{"formula": "triclinic Cr2V2O7", "sg": "P-1", "xc": "r2SCAN+U fit to orders, Monte Carlo", "Curie temperature by the fit to orders [K]": 142}
{"formula": "BiMnO3", "sg": "P21/c", "observed": "BiMnO3 (monoclinic distorted perovskite): Curie temperature 103 K (saturation magnetisation)", "xc": "r2SCAN+U fit to orders, Monte Carlo", "Curie temperature by the fit to orders [K]": 451}
{"formula": "tetragonal CrTeBr", "sg": "I41md", "xc": "r2SCAN+rVV10 fit to orders, Monte Carlo", "Curie temperature by the fit to orders [K]": 180}
{"formula": "GdBrCl", "sg": "R3m", "xc": "r2SCAN+rVV10 fit to orders, Monte Carlo", "Curie temperature by the fit to orders [K]": 334}